{"compound": "o-HfO2", "space_group": "#29", "system": "(Mg(Hf)–H(i)) defect complex", "method": "DFT-HSE06", "remark": "the host may rearrange around Mg_Hf(0)", "association energy for neutral defects (energy released on pairing) [eV]": 4.99}